When Br2 on an otherwise clean Rh(111) surface (coverage 1.01 per nm², reacted: split into 2 × Br (on Rh), 1 Br-Br bond opened) is calculated with RPBE, the d_min(Br_ads-Rh_surf) is 2.57 angstrom.
When Al,V-codoped polar orthorhombic ZrO2 (Pca2₁) with 9.38% Al and 9.38% V on the cation sites (zero external stress, random alloy modelled by one Zr26Al3V3O64 SQS) is calculated with DFT (PBEsol) (remark: linear only in small fields), the mean strain-clamped static permittivity, electronic plus ionic is 34.2, the static dielectric tensor component ε_11 at fixed strain, with 1 along the long axis a is 32.5, the κ along b (static, fixed strain) is 31.9 and the ε_cc(0) at fixed strain, c being the polar axis is 38.0.
When Pt replacing Ge (Pt_Ge) in GeSi3 in P-4m2, no. 115 (ordered alloy) is calculated with DFT (r2SCAN) (remark: the spin is unsure), the unpaired-spin count for q = +1 is 1, the unpaired-spin count for q = 0 is 0.0, the unpaired-spin count for q = -1 is 1, the local magnetic moment on the Pt atom in charge state +1, within its PAW sphere is 0.17 Bohr magnetons and the local magnetic moment on the Pt atom in charge state -1, within its PAW sphere is 0.17 Bohr magnetons.
We ran r²SCAN+rVV10//rev-vdW-DF2 on Ru(10-15) slab with adsorbed atomic C (remark: the same calculation in rev-vdW-DF2 missed its lab check) and found that its formation energy w.r.t. CH4(g) + H2(g) is 1.09 eV.
When an ordered monolayer of the phosphonic acid C12H11O3P (R-PO(OH)2 → RPO3H* + H*, R = biphenyl-4-yl, H* on a surface anion) on bare monoclinic HfO2(001) is calculated with BEEF-vdW on rev-vdW-DF2 geometries (remark: not checked against measurements; a small difference, which magnifies errors; at one density or more, includes a rearrangement of the surface; at one density or more, protons moved, so the layer isn't quite the equation's product), the energy change per molecule added on taking the packing density from 2.53 to 3.79 per nm² (negative if energy is released) is -2.5 eV.
When a Zn atom (neighbours O at 1.94, 1.95, 1.98 and 2.17 Å; nearest metal In at 3.10 Å; 2.6 Å from the defect) at interstitial H (charge +1; as a hydroxyl; nearest metals Ga at 2.5 Å, Ga at 2.6 Å, Zn at 2.6 Å, In at 2.7 Å and Ga at 2.9 Å) in underdense amorphous InGaZnO4 of density 5.24 g/cm³ is calculated with DFT (r2SCAN) (remark: such values missed their lab check; a learned potential made the glass), the ⁶⁷Zn NQCC (C_Q) is 19.9 MHz and the η_Q is 0.44.
We ran HSE06 (partly with r²SCAN force constants) + T-matrix and Boltzmann transport on P replacing O (P_O) in wurtzite ZnO (1E20 defects/cc, defect charge -1, free-carrier scattering off) (remark: the same calculation in r2SCAN missed its lab check on dopants that give free carriers; the defect's scattering is probably a little low; the change in the bonds probably reaches beyond the atoms calculated) and found that its avg. phonon-defect scattering rate (ΔIFC only, f = 1.5 THz) is 3.1 ns⁻¹, its avg. phonon-defect scattering rate (ΔIFC only, f = 2 THz) is 15 ns⁻¹, its avg. phonon-defect scattering rate (ΔIFC only, f = 3 THz) is 55 ns⁻¹ and its avg. phonon-defect scattering rate (ΔIFC only, f = 4 THz) is 49 ns⁻¹.
We ran B2GP-PLYP-D3(BJ)//ωB97X-D3(BJ) on OH⁻ formation from gaseous MnO(OH) by electron-induced ion-pair dissociation, leaving MnO⁺ (remark: not checked against measurements) and found that its thermodynamic threshold (T = 0 K) is 10.46 eV.
We ran DFT (PBEsol) on anatase TiO2 ((101) film at -2% biaxial strain, space group C2/m) (remark: not checked against measurements) and found that its lowest non-acoustic phonon frequency at the gamma point (24-atom cell, LO-TO splitting omitted) is 59 1/cm and its Gamma-point frequency of the top optical branch (24-atom cell, nonanalytic term omitted) is 830 1/cm.
When the reaction O-H* + Ru(dmpd)2 → O-Ru(dmpd)* + Hdmpd (Ru(dmpd)2 = bis(2,4-dimethylpentadienyl)ruthenium) at a full inhibitor layer of acetic acid (bound by AcOH + OH* → C2H3O2* + H2O; 3.4 per nm²), less one molecule per cell, on amorphous SiO2 with 4.1×10¹⁴ OH/cm² (supercell area 1.45 nm², p_gas = 10 Pa) is calculated with transition-state theory on ωB97M-V//r²SCAN+rVV10 (remark: not checked against measurements; a lower path may exist; a spectator ligand has slipped on or left its metal; an unconfirmed saddle; one patch of a glass that a learned potential made; the slab has a lower form; with estimated vibrations), the log10[k(250 °C)/s⁻¹] for the adsorbed precursor state reacting is -8.6.
When a Te substitutional (Te_Si) in diamond cubic Si (charge 0, atom: Te with 4 Si at 2.64 to 2.68 Å, part of the defect) is calculated with HSE06 ΔSCF on r²SCAN geometries (remark: such values missed their lab check, which had only other elements; one k-point can split like atoms by about 0.3 eV; less sure, as charge may have moved towards the hole), the Te 3d core-level binding energy shift relative to substitutional Te on the Si site in charge state +2 is -1.28 eV.
When the gas-phase ion-pair formation e⁻ + FeH2(CO)2 → FeH(CO)2⁺ + H⁻ + e⁻ is calculated with r²SCAN-D4//ωB97X-D3(BJ) (remark: not checked against measurements; a ground state's spin is unsure; a structure keeps a stray imaginary mode), the thermodynamic threshold (T = 0 K) is 9.55 eV.
When Si–O bond cleavage by H2O in the titanium silicate cluster Si(OH)3-OTi(OH)3 in aqueous solution (neat H₂O, associative path, 3 added explicit H₂O) is calculated with r²SCAN-D4/SMD//B3LYP-D4 (remark: this method missed its lab check; includes the metal's uptake of water; the metal may hold too few waters; forms with a further bridge, which can be much lower, were left out), the free energy of the pre-reaction complex with respect to the isolated reactants at 25 °C is -7.5 kJ/mol, the G_rel of the intermediate (adduct, 25 °C, separated reactants as reference) is 53.8 kJ/mol and the relative Gibbs energy of the post-reaction complex (25 °C, separated reactants as zero) is 13.4 kJ/mol.
We ran r²SCAN+rVV10 on the band of the Si-N stretch of NH2 bonded to Mo and Si (mixed with the motion of the slab's own bonds; one mode per cell) at the reacting site after the step Mo(CO)6 → Mo(CO)5* + CO on β-Si3N4(0001) with NH2 and NH coverages of 6.0 and 6.0 nm⁻² (1.5 nm² per periodic cell) (remark: the product may have lower forms) and found that its average length of the bonds undergoing the stretching vibration is 1.772 angstrom, its Cartesian harmonic force constant k coupling the two atoms along their bond is 14.8 eV/Å² and its proportion of the band due to the named motion is 61 %.
We ran HSE06 on r²SCAN geometries on an O atom (bonded to 2 Ga; 1.63 Å from the defect) at interstitial H (charge +1; as a hydroxyl; nearest metals Ga at 2.4 Å, Ga at 2.4 Å, Ga at 2.7 Å, Ga at 2.7 Å and Ga at 2.7 Å) in Ga2O3 in the amorphous state (remark: such values missed their lab check; a learned potential made the glass) and found that its ¹⁷O QCC (C_Q) is -5.58 MHz.
When the reaction Ru(chd)(CO)3 → Ru(chd)(CO)2* + CO* (Ru(chd)(CO)3 = tricarbonyl(1,3-cyclohexadiene)ruthenium) at a full inhibitor layer of butylphosphonic acid (bound by BuPO3H2 → PC4H10O3* + ½ H2; 5.6 per nm²), less one molecule per cell, on clean (100) surface of TiN (supercell area 1.78 nm², p_gas = 10 Pa) is calculated with transition-state theory on optB88-vdW//r²SCAN+rVV10 (remark: not checked against measurements; from a constrained structure, not a true saddle; with estimated vibrations), the log10[k(250 °C)/s⁻¹] for the adsorbed precursor state reacting is -32.3.
When a neutral He atom interacting with a neutral Nb atom in vacuum (state: lowest found, energy reference: free atoms) is calculated with scalar-relativistic MP2 (remark: not checked against measurements), the interatomic potential energy U(r) at r = 2.2 Å is 0.105 eV.
We ran RPBE on a 4-atom Mo cluster on Ir(111) (lowest form found, unreacted with the surface) (remark: the same calculation in r2SCAN+rVV10 missed its lab check; rests on an intact structure that is metastable against reacting with the surface) and found that its binding energy per atom relative to isolated adatoms (positive = bound) is 0.24 eV, its energy to remove one atom from the cluster as an isolated adatom is 0.10 eV, its energy per atom above the bulk-metal reference is 0.82 eV, its cohesive energy per atom of the adsorbed cluster, including its bonding to the surface, vs. free atoms (positive = bound) is 4.83 eV and its reaction energy for dissociation into adsorbed fragments of 2 and 2 atoms is 1.24 eV.
When the aqueous cleavage of the Si-O bond of SiF3-OSiH3 (a cluster model of SiO2) by H2F3⁻ (3 further explicit waters, etchant at 1 mol/L, associative path) is calculated with ωB97M-V/SMD//B3LYP-D4 (remark: this method missed its lab check; in ωB97M-V/SMD it lies below a neighboring minimum, so is no barrier from that side), the free energy of the third activated complex (H transfer) relative to the sum of the individual reactant free energies at 25 °C is -41.3 kJ/mol.
We ran PBEsol + Landauer transport on the Σ43 (335)[1-10] symmetric tilt grain boundary in CsCl-type IrAl (remark: the same calculation in r2SCAN missed its lab check on pure metals' clean boundaries; may not be converged) and found that its ASR (area-specific resistance) is 3.42 fΩ m², its electron reflection coefficient R (mean) is 52.7 % and its conductance per area from the Landauer formula is 0.1543 ×10¹⁵ S/m².
When Al-Ta co-doped m-Hf0.5Zr0.5O2 (P21/c), 6.25 cat% Al and 6.25 cat% Ta (in-plane lattice fixed to the polar phase's (001) plane at +2% biaxial strain, most stable orientation of this phase, one Hf14Zr14Al2Ta2O64 special quasirandom structure) is calculated with DFT (r2SCAN) (remark: not checked against measurements), the mean strain-clamped static permittivity, electronic plus ionic is 19.4, the clamped static ε_⊥ with the long axis and the twofold axis in-plane is 21.8, the ⟨ε_∞⟩ is 4.67, the lowest principal clamped static permittivity ε^S is 16.3, the intermediate principal static dielectric constant at constant strain is 19.9 and the largest principal low-frequency dielectric constant, clamped (fixed strain) is 21.9.
We ran DFT (r2SCAN) on Er on Al's site in alpha-Al2O3 in R-3c (neutral) and found that its minimum principal value of the onsite force-constant tensor Φ_ii of the erbium atom is 18.4 eV/Å², its on-site force constant of Er along the intermediate principal axis is 33.2 eV/Å² and its on-site IFC of Er (stiffest axis) is 33.2 eV/Å².
We ran r²SCAN-D4//ωB97X-D3(BJ) on the gas-phase ion-pair formation e⁻ + GeH2Ph → GeHPh⁺ + H⁻ + e⁻ (remark: not checked against measurements) and found that its thermodynamic threshold (T = 0 K) is 9.60 eV.
When Sb replacing Cu at the Σ5 [001](310) symmetrical tilt boundary of fcc Cu (0.20 nm² of boundary per Sb atom, tensile test along the boundary normal at T = 0 K, in-plane lattice constants held fixed, 40-site bicrystal, shortest in-plane dimension 3.6 Å, boundary separation 12 Å) is calculated with RPBE (remark: not checked against measurements), the ideal tensile strength change vs. pristine GB is -10.9 %.
When gaseous Ru(OMe)3 (name: trimethoxoruthenium) is calculated with ωB97M-V//ωB97X-D3(BJ), the cation relaxation energy (E_relaxed − E_neutral geometry) is -0.35 eV.
When gaseous Mo(CO)5(CNMe) (name: pentacarbonyl(methyl isocyanide)molybdenum) is calculated with ωB97M-V without VV10//ωB97X-D3(BJ), the molecular dipole moment is 6.33 D.
We ran DFT (r2SCAN) on Cu interstitial in a-Ge2As3Se5 (net charge 0, mean of the cells) (remark: a learned potential made the glass; the guest binds to a flaw of the glass in some cells; charge or spin leaves the guest in some cells) and found that its Bader net charge q_B of Cu at the initial site of the migration path is 0.39 e, its initial-state total magnetic moment for migration is 1 Bohr magnetons, its shortest interatomic distance to Cu in the initial state of migration is 2.34 angstrom and its deformation energy of the glass, initial site of the hop is 0.86 eV.
We ran DLPNO-CCSD(T)/CBS//B3LYP-D4 plus ωB97M-V/SMD solvation on the aqueous cleavage of the Si-N bond of Si(NH2)F2-N(SiH3)2 (a cluster model of silicon nitride) by F⁻ (3 further explicit waters, etchant at 1 mol/L, associative path) (remark: this method missed its lab check) and found that its Gibbs energy ΔG of the fourth TS (silicon–nitrogen bond cleavage and hydrogen transfer) relative to the separate reactants at 25 °C is 43.9 kJ/mol and its relative Gibbs energy of the post-reaction complex (25 °C, separated reactants as zero) is -29.9 kJ/mol.
We ran DFT (r2SCAN) on a Zn atom (bonded to 4 O; 2.96 Å from the defect) at an O vacancy holding one H (charge +1; as H on metal; the missing O was bonded to 1 In and 2 Zn; nearest metals Zn at 1.9 Å, In at 2.1 Å, Zn at 2.4 Å, Zn at 3.0 Å and Zn at 3.0 Å) in amorphous indium gallium zinc oxide with an atomic ratio of In:Ga:Zn = 1:3:6 (remark: such values missed their lab check; a learned potential made the glass) and found that its ⁶⁷Zn NQCC (C_Q) is -19.2 MHz and its η_Q is 0.17.
When As in an interstitial position (As_i) in sinoite (Si2ON2) is calculated with hybrid DFT (HSE06) (remark: a lower state may be missing; a further charge may be stable; this method missed its lab check), the highest thermodynamically stable charge state is 3 e and the lowest thermodynamically stable charge state is -3 e.
We ran transition-state theory on r²SCAN+rVV10 on the reaction Mo(C6H6)2 → C12H11Mo* + H* (by C-H scission) at a full inhibitor layer of acetylacetone (enol) (bound by Hacac → C5H7O2* + ½ H2; 2.7 per nm²), less one molecule per cell, on bare (110) face of tungsten (supercell area 1.48 nm², p_gas = 10 Pa) (remark: not checked against measurements; a spectator ligand has slipped on or left its metal; a structure isn't fully relaxed; other bonds change too; with estimated vibrations) and found that its log10 of the reaction probability per surface collision at 250 °C is 0.0.
We ran DFT (r2SCAN) on Si3Ge (P-4m2) with a substitutional In concentration of 3.8×10²⁰/cm³ (1.04% of Si lattice sites) (ordered alloy, periodic array of neutral dopants, site beside 2 Si and 2 Ge, at the undoped r2SCAN lattice, site symmetry mm2, no spin-orbit coupling) (remark: the same calculation in HSE06 missed its lab check; another form is close in energy, and other methods may prefer it) and found that its optical mass m_opt of the pristine host in the rigid-band approximation (RBA) at equivalent hole doping is 0.324 mₑ and its unscreened plasma energy of the undoped host in the rigid-band approximation at the same hole concentration is 1.27 eV.